Computed values

wurtzite GaN with Li on 8.33% of the cation sites and Zr on 16.7% of the cation sites (stress-free, one quasi-random Ga36Zr8Li4N48 cell, uniform polarization reversal through the layered hexagonal structure) was studied in r2SCAN+rVV10, where its saddle-point volume per cation site equals 23.16 Å^3, its saddle-point c/a ratio equals 1.359 and its calculated energy band gap (at the transition state) equals 1.36 eV.
Within r2SCAN+rVV10, Hf0.5Zr0.5O2:Li (Pca2₁, 6.25% cation-site substitution, 4.69% of O sites vacant for charge balance) (σ = 0, Hf15Zr15Li2O61 SQS (one configuration), homogeneous P reversal through P4_2/nmc) (remark: the polar phase is strongly distorted) is found to have a saddle-point volume per cation site of 33.50 Å^3 and a calculated energy band gap (at the transition state) of 4.44 eV.
Within r2SCAN+rVV10, tetragonal (P42/nmc) HfO2 with Sc on 12.5% of the cation sites and W on 6.25% of the cation sites (stress-free, one quasi-random Hf26Sc4W2O64 cell) (remark: the tetragonal cell is distorted, and is tetragonal only on average) is found to have a volume per cation site of 33.00 Å^3.
antipolar orthorhombic (Pbca) ZrO2 doped with 6.25 cat.% Nd, charge-compensated by oxygen vacancies on 1.56% of the O sites (Zr30Nd2O63 SQS supercell, one configuration, matched to the polar phase's (001) plane at +2% biaxial strain, own lowest-energy orientation) was studied in r2SCAN+rVV10, where its volume per cation site equals 34.86 Å^3 and its mean in-plane stress (tensile positive) equals 6.4 GPa.
layered hexagonal (held flat) AlN with In on 8.33% of the cation sites and Gd on 8.33% of the cation sites (stress-free, one quasi-random Al40In4Gd4N48 cell) was studied in r2SCAN+rVV10, where its volume per cation site equals 21.61 Å^3 and its lattice parameter ratio c/a equals 1.289.
magnesium and tin co-doped zinc blende GaN, 16.7 at.% Mg and 16.7 at.% Sn on the cation sublattice (fully relaxed, single Ga32Mg8Sn8N48 SQS) was studied in r2SCAN+rVV10, where its volume per cation site equals 24.24 Å^3.
Pca2₁ ZrO2 with Mg on 3.12% and Nb on 6.25% of the cation sites (stress-free cell, one SQS of composition Zr29Nb2MgO64, uniform +P to -P reversal, polar ↔ spacer layers) was studied in r2SCAN+rVV10 (remark: the band's highest image may be no saddle; another path to the same state is lower), where its saddle-point volume per cation site equals 36.50 Å^3 and its calculated energy band gap (at the transition state) equals 4.09 eV.
Within r2SCAN+rVV10, Pca2₁ Hf0.5Zr0.5O2 with Y on 6.25% and Ta on 6.25% of the cation sites (Hf14Zr14Y2Ta2O64 SQS supercell, one configuration, matched to the polar phase's (001) plane at -2% biaxial strain, own lowest-energy orientation) is found to have a volume per cation site of 33.61 Å^3 and a mean in-plane stress (tensile positive) of -0.8 GPa.
Lu-doped layered hexagonal GaN (33.3% of cation sites, layers held flat) (on a wurtzite-phase (0001) template at +2% epitaxial strain, single quasirandom Ga32Lu16N48 supercell) was studied in r2SCAN+rVV10, where its volume per cation site equals 24.57 Å^3, its lattice parameter ratio c/a equals 1.412 and its mean in-plane stress (tensile positive) equals -8.5 GPa.
indium and lutetium co-doped zinc blende AlN, 4.17 at.% In and 4.17 at.% Lu on the cation sublattice (fully relaxed, single Al44In2Lu2N48 SQS) was studied in r2SCAN+rVV10, where its volume per cation site equals 21.59 Å^3.
Within r2SCAN+rVV10, Pca2₁ ZrO2 with La on 6.25% and Ta on 6.25% of the cation sites ((001) film, 0% biaxial strain, one Zr28La2Ta2O64 SQS, lowest-barrier unconstrained switching path found, 32 f.u.) is found to have a saddle-point volume per cation site of 34.63 Å^3 and a calculated energy band gap (at the transition state) of 4.16 eV.
antipolar orthorhombic (Pbca) Hf0.5Zr0.5O2 doped with 12.5 cat.% Y, charge-compensated by oxygen vacancies on 3.12% of the O sites (Hf14Zr14Y4O62 SQS supercell, one configuration, matched to the polar phase's (111) plane at 0% biaxial strain, own lowest-energy orientation) was studied in r2SCAN+rVV10, where its volume per cation site equals 34.03 Å^3 and its mean in-plane stress (tensile positive) equals -0.8 GPa.